DFT results

Formula  Space group  System  Theory  Remark  Mean atomic volume [Å³ per atom]
ordered Ba0.5Sr0.5TiO3  P4mm  superlattice with 1/1 periodicity  rigid-ion Morse (force field)  doubtful  12.4
MoVS2Te2  P3m1  -  PBE+D3(BJ)  -  20.0
K2TlInO2Se2  Pmm2  1 + 1 superlattice  SevenNet-0 (machine-learned potential)  -  27.7
CoNi3Al4Si4  Cm  2 + 2 superlattice  LDA  -  13.4